HfVSb [I4/mmm] by DFT-r2SCAN → mean interband ε″ (800–2500 nm) 31
Cu2ScCrO4 [P-3m1] by r2SCAN+U → Sc NQCC (absolute value) 13.2 MHz, highest nuclear quadrupole resonance frequency of scandium 2.83 MHz, principal EFG component V_zz at the Cr site 2.36 ×10²¹ V/m², asymmetry parameter η of the Cr EFG tensor 0.00, Cr NQCC (absolute value) 8.58 MHz, highest nuclear quadrupole resonance frequency of chromium 4.29 MHz
NbMoAl6 [P4/mmm, #123] by DFT-r2SCAN → slope of ln(magnetic moment) vs. ln(volume) 1.82, B 142 GPa
(C4N4S4Cl2)(PF6) [C2/c] by r2SCAN+rVV10 shifted to the HSE06 gap → index of refraction at 589 nm for light polarized 5° from the c-axis 1.67, index of refraction at 589 nm approximately perpendicular to the bc-plane 1.53, real part of the refractive index for E ∥ b at 589 nm 4.02
RbTl2Cu2F7 [I4/mmm, #139] by DFT-r2SCAN → theoretical electronic band gap 0.0 eV
Y3Au3Zn8 [C2/m, #12] by DFT-r2SCAN → shortest Zn–Zn distance 2.49 Å, Au–Zn nearest-neighbor distance 2.58 Å, Y–Zn nearest-neighbor distance 3.02 Å
VSb4O12 [P1, #1] by DFT-HSE06 → theoretical band-gap energy (incl. SOC) 2.83 eV
Fe5Rh [C2/m, #12] by DFT-r2SCAN → N(E_F) 0.44 per eV per atom
Cr3Ta8O24 [Pmm2, #25] by r2SCAN+U → N(E_F) 0.040 per eV per atom
Mn2MoGa [P4/mmm, #123] by DFT-r2SCAN → spontaneous magnetization 1.11 T, spin polarization of the density of states at the Fermi level 42 %
NaTi4O8 [P-1, #2] by r2SCAN+U → spontaneous magnetization 0.079 T
Zn2MnPd2O8 [C2/m] by DFT-r2SCAN → average Bader volume per Zn atom 10.0 Å3, average Bader volume per Mn atom 6.6 Å3, average Bader volume per Pd atom 10.9 Å3, average Bader volume per O atom 11.6 Å3
LaNi4Ga6 [P-6m2] by DFT-r2SCAN → N(E_F) 0.49 per eV per atom
PdTi5S10 [P-1, #2] by DFT-r2SCAN → N(E_F) 0.18 per eV per atom
La8As3TeSe4 [R-3m] by r2SCAN+rVV10 → wavelength of the reflectance dip 730 nm, dip reflectivity R_dip 7 %
TaAu4 [I4/mmm, #139] by DFT-r2SCAN → optical dielectric constant (real part, 633 nm) -12, imaginary permittivity ε″ at 633 nm 14
LaPdAl [Pnma] by DFT-r2SCAN → principal EFG component V_zz at the La site 10.5 ×10²¹ V/m², asymmetry parameter η of the La EFG tensor 0.04, La NQCC (absolute value) 52.5 MHz, highest nuclear quadrupole resonance frequency of lanthanum 11.3 MHz, principal EFG component V_zz at the Pd site 16.7 ×10²¹ V/m², asymmetry parameter η of the Pd EFG tensor 0.04
La2SnBi [Cmcm, #63] by r2SCAN+rVV10 → Sn 5p-band center vs. E_F (occupied states) -1.92 eV, bismuth 6s occupation number per atom 1.6, Bi 6s-band center vs. E_F (occupied states) -10.44 eV, bismuth 6p occupation number per atom 3.6, Bi 6p-band center vs. E_F (occupied states) -1.94 eV
CuCrHfS4 [Imma, #74] by DFT-r2SCAN → centre of gravity of the occupied S 3p states with respect to the top of the valence band -3.62 eV
K2Mn3V2O8(CO3) [P6_3/m, #176] by r2SCAN+U → largest sphere-integrated spin magnetic moment 4.17 μ_B
MoO2(TeO3) [Cc, #9] by DFT-HSE06 → theoretical electronic band gap 3.2 eV
BaSrPd [Imma] by DFT-r2SCAN → Sr–Pd nearest-neighbor distance 3.05 Å, Ba–Pd nearest-neighbor distance 3.14 Å
Li6ZnO4 [P42/nmc] by r2SCAN shifted to the HSE06 gap → ordinary-ray index of refraction at a wavelength of 589 nm 1.71, n (E ∥ c, λ = 589 nm) 1.68
Y6O5F8 [C222, #21] by DFT-r2SCAN → E_form -4.2 eV per atom